Simulation summary

Crystal	Symmetry	System	Functional	Remark	DOS near EF (about ±0.4 eV) [states/eV per atom]
TiPdGe	P-62m	Cd_Ge center (next to 6 Pd and 3 Ti), 1 in 9	DFT-r2SCAN	doubtful: the average over energy may be far from the value at the Fermi level itself, and can even change the other way	0.634
W4C3	I4/mmm	Si_C center (site 2 of 2), 1 in 15	DFT-PBEsol	-	0.420
Ti3Te5	P-1	neutral V_Ti center (site 4 of 4), 32-atom cell	BEEF-vdW	-	0.692
Mg9In2Al	P4/mmm	neutral Al interstitial, 48-atom cell	DFT-r2SCAN	-	0.371
Hf2BTe	R-3m	neutral B vacancy, 28-atom cell	r2SCAN+SOC	-	0.384
ScNi8Au3	R3m	-	DFT-HSE06	-	0.594
Hf6RuIn2	P-62m	Zn_In center, 1 in 6	DFT-PBEsol	-	1.047
Ti3AlC	Pm-3m	Pb substituting for Al, 1 in 8	DFT-HSE06	-	0.468
Ru2Ni3PtAl6	P4/mmm	Ge_Al center (site 1 of 3), 16.7% Ge	DFT-PBEsol	-	0.428
Sc4ZnS2	P21/m	P_S center, 1 in 8	r2SCAN+D3(BJ)-ATM	-	0.597
Zr6AuSn2	P31m	-	DFT-HSE06	-	0.683
ordered Sn0.6Si0.4	Imm2	-	DFT-PBEsol	doubtful: it relaxed to a cell whose proportions differ from the given one's by over 8%	0.107